Mg3Al2Ge3 [Pnma] was studied in r2SCAN, where its D_calc equals 3.69 g/cm3, its energy relative to competing phases equals 83 meV per atom, its cohesive energy (E_coh) equals 3.12 eV per atom and its DOS(E_F) equals 0.14 per eV per atom.